- Al(CH3)3 adsorbed on Mo(111): detailed balance with unit sticking on r2SCAN+rVV10//rev-vdW-DF2 (remark: the same calculation in rev-vdW-DF2 missed its lab check on binding energies; some starts fell apart, so it may be short-lived) log10 of the desorption rate constant in s⁻¹ (200 °C) -18.8, log10 of the desorption rate constant in s⁻¹ (300 °C) -12.2, log10 of the desorption rate constant in s⁻¹ (400 °C) -7.6